Relaxed structures from a DFT study of these cases, among others:
- an antiparallel bilayer of GaSe-type AlSe in AbbA BaaB stacking; sites lettered from the bottom, anions in capitals
- an antiparallel bilayer of GaSe-type AlSe in AbbA CbbC stacking; sites lettered from the bottom, anions in capitals
- an antiparallel bilayer of GaSe-type AlSe midway between AbbA BaaB and AbbA CbbC stacking; sites lettered from the bottom, anions in capitals
- an antiparallel bilayer of GaSe-type AlSe in AbbA AccA stacking; sites lettered from the bottom, anions in capitals
- an antiparallel bilayer of GaSe-type AlSe sliding from AbbA BaaB to AbbA CbbC stacking; sites lettered from the bottom, anions in capitals
- an antiparallel bilayer of GaSe-type AlSe with its upper layer shifted 1/6 of the cell's long diagonal from AbbA AccA stacking; sites lettered from the bottom, anions in capitals
- an antiparallel bilayer of GaSe-type AlSe with its upper layer shifted 5/12 of the cell's long diagonal from AbbA AccA stacking; sites lettered from the bottom, anions in capitals
- an antiparallel bilayer of GaSe-type AlSe with its upper layer shifted 7/12 of the cell's long diagonal from AbbA AccA stacking; sites lettered from the bottom, anions in capitals

They can include metastable forms, forms that only their symmetry keeps from distorting, and reference structures, such as a clean host or a free molecule. Many lattices were held, and may come from another functional.

A free-standing sheet (4 Al and 4 Se atoms), relaxed in r2SCAN+rVV10:
8
Lattice="3.24 -1.8706 0 3.24 1.8706 0 0 0 27" pbc="T T F"
Se 0 0 6.642
Al 2.16 0 7.788
Al 2.16 0 10.364
Se 0 0 11.512
Se 0 0 15.488
Al 4.32 0 16.636
Al 4.32 0 19.212
Se 0 0 20.358

A free-standing sheet (4 Al and 4 Se atoms), relaxed in r2SCAN+rVV10 with the layers' lateral shift held:
8
Lattice="3.24 -1.8706 0 3.24 1.8706 0 0 0 27" pbc="T T F"
Se 0.012 0 6.781
Al 2.172 0 7.928
Al 2.15 0 10.504
Se 6.466 0 11.65
Se 1.094 0 15.35
Al 5.41 0 16.496
Al 5.388 0 19.072
Se 1.068 0 20.219

A free-standing sheet (4 Al and 4 Se atoms), relaxed in r2SCAN+rVV10:
8
Lattice="3.24 -1.8706 0 3.24 1.8706 0 0 0 27" pbc="T T F"
Se 0 0 6.937
Al 2.16 0 8.084
Al 2.16 0 10.66
Se 0 0 11.806
Se 2.16 0 15.194
Al 0 0 16.34
Al 0 0 18.916
Se 2.16 0 20.063

A free-standing sheet (4 Al and 4 Se atoms), relaxed in r2SCAN+rVV10 with the layers' lateral shift held:
8
Lattice="3.24 -1.8706 0 3.24 1.8706 0 0 0 27" pbc="T T F"
Se 6.475 0 6.913
Al 2.155 0 8.059
Al 2.165 0 10.636
Se 0.006 0 11.782
Se 2.694 0 15.218
Al 0.535 0 16.364
Al 0.545 0 18.941
Se 2.705 0 20.087

A free-standing sheet (4 Al and 4 Se atoms), relaxed in r2SCAN+rVV10 with the layers' lateral shift held:
8
Lattice="3.24 -1.8706 0 3.24 1.8706 0 0 0 27" pbc="T T F"
Se 6.479 0 6.882
Al 2.159 0 8.028
Al 2.162 0 10.605
Se 0.001 0 11.752
Se 3.239 0 15.248
Al 1.078 0 16.395
Al 1.081 0 18.972
Se 3.241 0 20.118

A free-standing sheet (4 Al and 4 Se atoms), relaxed in r2SCAN+rVV10 with the layers' lateral shift held:
8
Lattice="3.24 -1.8706 0 3.24 1.8706 0 0 0 27" pbc="T T F"
Se 0.004 0 6.919
Al 2.164 0 8.066
Al 2.157 0 10.642
Se 6.475 0 11.789
Se 3.785 0 15.211
Al 1.623 0 16.358
Al 1.616 0 18.934
Se 3.776 0 20.081

A free-standing sheet (4 Al and 4 Se atoms), relaxed in r2SCAN+rVV10:
8
Lattice="3.24 -1.8706 0 3.24 1.8706 0 0 0 27" pbc="T T F"
Se 0 0 6.943
Al 2.16 0 8.089
Al 2.16 0 10.666
Se 0 0 11.812
Se 4.32 0 15.188
Al 2.16 0 16.334
Al 2.16 0 18.911
Se 4.32 0 20.057

A free-standing sheet (4 Al and 4 Se atoms), relaxed in r2SCAN+rVV10 with the layers' lateral shift held:
8
Lattice="3.24 -1.8706 0 3.24 1.8706 0 0 0 27" pbc="T T F"
Se 6.469 0 6.78
Al 2.15 0 7.926
Al 2.169 0 10.503
Se 0.012 0 11.649
Se 5.387 0 15.351
Al 3.231 0 16.497
Al 3.25 0 19.074
Se 5.411 0 20.22

A free-standing sheet (4 Al and 4 Se atoms), relaxed in rev-vdW-DF2:
8
Lattice="3.2521 -1.8776 0 3.2521 1.8776 0 0 0 28" pbc="T T F"
Se 0 0 7.148
Al 2.168 0 8.319
Al 2.168 0 10.898
Se 0 0 12.071
Se 0 0 15.929
Al 4.336 0 17.102
Al 4.336 0 19.681
Se 0 0 20.852

A free-standing sheet (4 Al and 4 Se atoms), relaxed in rev-vdW-DF2 with the layers' lateral shift held:
8
Lattice="3.2521 -1.8776 0 3.2521 1.8776 0 0 0 28" pbc="T T F"
Se 0.015 0 7.273
Al 2.182 0 8.444
Al 2.155 0 11.023
Se 6.488 0 12.196
Se 1.1 0 15.804
Al 5.433 0 16.977
Al 5.406 0 19.556
Se 1.069 0 20.727

A free-standing sheet (4 Al and 4 Se atoms), relaxed in rev-vdW-DF2:
8
Lattice="3.2521 -1.8776 0 3.2521 1.8776 0 0 0 28" pbc="T T F"
Se 0 0 7.428
Al 2.168 0 8.599
Al 2.168 0 11.178
Se 0 0 12.35
Se 2.168 0 15.65
Al 0 0 16.822
Al 0 0 19.401
Se 2.168 0 20.572

A free-standing sheet (4 Al and 4 Se atoms), relaxed in rev-vdW-DF2 with the layers' lateral shift held:
8
Lattice="3.2521 -1.8776 0 3.2521 1.8776 0 0 0 28" pbc="T T F"
Se 6.498 0 7.403
Al 2.162 0 8.574
Al 2.174 0 11.153
Se 0.007 0 12.326
Se 2.704 0 15.674
Al 0.536 0 16.847
Al 0.548 0 19.426
Se 2.716 0 20.597

A free-standing sheet (4 Al and 4 Se atoms), relaxed in rev-vdW-DF2 with the layers' lateral shift held:
8
Lattice="3.2521 -1.8776 0 3.2521 1.8776 0 0 0 28" pbc="T T F"
Se 6.503 0 7.387
Al 2.167 0 8.558
Al 2.17 0 11.138
Se 0.001 0 12.31
Se 3.251 0 15.69
Al 1.082 0 16.862
Al 1.086 0 19.442
Se 3.253 0 20.613

A free-standing sheet (4 Al and 4 Se atoms), relaxed in rev-vdW-DF2 with the layers' lateral shift held:
8
Lattice="3.2521 -1.8776 0 3.2521 1.8776 0 0 0 28" pbc="T T F"
Se 0.005 0 7.414
Al 2.173 0 8.585
Al 2.165 0 11.165
Se 6.498 0 12.337
Se 3.8 0 15.663
Al 1.629 0 16.835
Al 1.621 0 19.415
Se 3.789 0 20.586

A free-standing sheet (4 Al and 4 Se atoms), relaxed in rev-vdW-DF2:
8
Lattice="3.2521 -1.8776 0 3.2521 1.8776 0 0 0 28" pbc="T T F"
Se 0 0 7.449
Al 2.168 0 8.62
Al 2.168 0 11.199
Se 0 0 12.371
Se 4.336 0 15.629
Al 2.168 0 16.801
Al 2.168 0 19.38
Se 4.336 0 20.551

A free-standing sheet (4 Al and 4 Se atoms), relaxed in rev-vdW-DF2 with the layers' lateral shift held:
8
Lattice="3.2521 -1.8776 0 3.2521 1.8776 0 0 0 28" pbc="T T F"
Se 6.491 0 7.272
Al 2.156 0 8.443
Al 2.179 0 11.022
Se 0.015 0 12.195
Se 5.405 0 15.805
Al 3.241 0 16.978
Al 3.265 0 19.557
Se 5.433 0 20.728

A free-standing sheet (4 Al and 4 Se atoms), relaxed in optB86b-vdW:
8
Lattice="3.2475 -1.8749 0 3.2475 1.8749 0 0 0 28" pbc="T T F"
Se 0 0 7.144
Al 2.165 0 8.318
Al 2.165 0 10.897
Se 0 0 12.073
Se 0 0 15.927
Al 4.33 0 17.103
Al 4.33 0 19.682
Se 0 0 20.856

A free-standing sheet (4 Al and 4 Se atoms), relaxed in optB86b-vdW with the layers' lateral shift held:
8
Lattice="3.2475 -1.8749 0 3.2475 1.8749 0 0 0 28" pbc="T T F"
Se 0.015 0 7.267
Al 2.179 0 8.441
Al 2.152 0 11.02
Se 6.478 0 12.196
Se 1.099 0 15.804
Al 5.425 0 16.98
Al 5.398 0 19.559
Se 1.067 0 20.733

A free-standing sheet (4 Al and 4 Se atoms), relaxed in optB86b-vdW:
8
Lattice="3.2475 -1.8749 0 3.2475 1.8749 0 0 0 28" pbc="T T F"
Se 0 0 7.419
Al 2.165 0 8.594
Al 2.165 0 11.173
Se 0 0 12.348
Se 2.165 0 15.652
Al 0 0 16.827
Al 0 0 19.406
Se 2.165 0 20.581

A free-standing sheet (4 Al and 4 Se atoms), relaxed in optB86b-vdW with the layers' lateral shift held:
8
Lattice="3.2475 -1.8749 0 3.2475 1.8749 0 0 0 28" pbc="T T F"
Se 6.489 0 7.396
Al 2.159 0 8.57
Al 2.171 0 11.149
Se 0.007 0 12.324
Se 2.7 0 15.676
Al 0.535 0 16.851
Al 0.547 0 19.43
Se 2.712 0 20.604

A free-standing sheet (4 Al and 4 Se atoms), relaxed in optB86b-vdW with the layers' lateral shift held:
8
Lattice="3.2475 -1.8749 0 3.2475 1.8749 0 0 0 28" pbc="T T F"
Se 6.494 0 7.379
Al 2.164 0 8.553
Al 2.167 0 11.132
Se 0.001 0 12.308
Se 3.247 0 15.692
Al 1.08 0 16.868
Al 1.084 0 19.447
Se 3.249 0 20.621

A free-standing sheet (4 Al and 4 Se atoms), relaxed in optB86b-vdW with the layers' lateral shift held:
8
Lattice="3.2475 -1.8749 0 3.2475 1.8749 0 0 0 28" pbc="T T F"
Se 0.005 0 7.405
Al 2.17 0 8.579
Al 2.161 0 11.158
Se 6.489 0 12.334
Se 3.795 0 15.666
Al 1.627 0 16.842
Al 1.619 0 19.421
Se 3.784 0 20.595

A free-standing sheet (4 Al and 4 Se atoms), relaxed in optB86b-vdW:
8
Lattice="3.2475 -1.8749 0 3.2475 1.8749 0 0 0 28" pbc="T T F"
Se 0 0 7.438
Al 2.165 0 8.612
Al 2.165 0 11.191
Se 0 0 12.367
Se 4.33 0 15.633
Al 2.165 0 16.809
Al 2.165 0 19.388
Se 4.33 0 20.562

A free-standing sheet (4 Al and 4 Se atoms), relaxed in optB86b-vdW with the layers' lateral shift held:
8
Lattice="3.2475 -1.8749 0 3.2475 1.8749 0 0 0 28" pbc="T T F"
Se 6.481 0 7.266
Al 2.152 0 8.44
Al 2.176 0 11.019
Se 0.015 0 12.195
Se 5.397 0 15.805
Al 3.236 0 16.981
Al 3.261 0 19.56
Se 5.426 0 20.734

A free-standing sheet (4 Al and 4 Se atoms), relaxed in LDA:
8
Lattice="3.2004 -1.8478 0 3.2004 1.8478 0 0 0 27" pbc="T T F"
Se 0 0 6.69
Al 2.134 0 7.857
Al 2.134 0 10.418
Se 0 0 11.587
Se 0 0 15.413
Al 4.267 0 16.582
Al 4.267 0 19.143
Se 0 0 20.31

A free-standing sheet (4 Al and 4 Se atoms), relaxed in LDA with the layers' lateral shift held:
8
Lattice="3.2004 -1.8478 0 3.2004 1.8478 0 0 0 27" pbc="T T F"
Se 0.01 0 6.817
Al 2.143 0 7.983
Al 2.125 0 10.544
Se 6.39 0 11.714
Se 1.078 0 15.286
Al 5.343 0 16.456
Al 5.325 0 19.017
Se 1.057 0 20.183

A free-standing sheet (4 Al and 4 Se atoms), relaxed in LDA:
8
Lattice="3.2004 -1.8478 0 3.2004 1.8478 0 0 0 27" pbc="T T F"
Se 0 0 7.001
Al 2.134 0 8.168
Al 2.134 0 10.73
Se 0 0 11.899
Se 2.134 0 15.101
Al 0 0 16.27
Al 0 0 18.832
Se 2.134 0 19.999

A free-standing sheet (4 Al and 4 Se atoms), relaxed in LDA with the layers' lateral shift held:
8
Lattice="3.2004 -1.8478 0 3.2004 1.8478 0 0 0 27" pbc="T T F"
Se 6.395 0 6.972
Al 2.127 0 8.139
Al 2.139 0 10.701
Se 0.007 0 11.87
Se 2.66 0 15.13
Al 0.528 0 16.299
Al 0.54 0 18.861
Se 2.673 0 20.028

A free-standing sheet (4 Al and 4 Se atoms), relaxed in LDA with the layers' lateral shift held:
8
Lattice="3.2004 -1.8478 0 3.2004 1.8478 0 0 0 27" pbc="T T F"
Se 6.399 0 6.949
Al 2.132 0 8.116
Al 2.136 0 10.678
Se 0.002 0 11.847
Se 3.199 0 15.153
Al 1.064 0 16.322
Al 1.069 0 18.884
Se 3.202 0 20.051

A free-standing sheet (4 Al and 4 Se atoms), relaxed in LDA with the layers' lateral shift held:
8
Lattice="3.2004 -1.8478 0 3.2004 1.8478 0 0 0 27" pbc="T T F"
Se 0.004 0 6.979
Al 2.137 0 8.146
Al 2.131 0 10.707
Se 6.396 0 11.877
Se 3.739 0 15.123
Al 1.603 0 16.293
Al 1.597 0 18.854
Se 3.73 0 20.021

A free-standing sheet (4 Al and 4 Se atoms), relaxed in LDA:
8
Lattice="3.2004 -1.8478 0 3.2004 1.8478 0 0 0 27" pbc="T T F"
Se 0 0 7.017
Al 2.134 0 8.184
Al 2.134 0 10.746
Se 0 0 11.915
Se 4.267 0 15.085
Al 2.134 0 16.254
Al 2.134 0 18.816
Se 4.267 0 19.983

A free-standing sheet (4 Al and 4 Se atoms), relaxed in LDA with the layers' lateral shift held:
8
Lattice="3.2004 -1.8478 0 3.2004 1.8478 0 0 0 27" pbc="T T F"
Se 6.393 0 6.813
Al 2.126 0 7.98
Al 2.14 0 10.541
Se 0.009 0 11.711
Se 5.325 0 15.289
Al 3.194 0 16.459
Al 3.208 0 19.02
Se 5.342 0 20.187

A free-standing sheet (4 Al and 4 Se atoms), relaxed in r2SCAN+rVV10 with the layers' lateral shift held:
8
Lattice="3.24 -1.8706 0 3.24 1.8706 0 0 0 27" pbc="T T F"
Se 3.239 1.857 6.854
Al 2.159 -0.013 8
Al 2.162 0.011 10.576
Se 3.241 -1.856 11.723
Se 3.239 0.453 15.277
Al 1.078 0.456 16.424
Al 1.081 0.48 19
Se 3.241 0.481 20.146
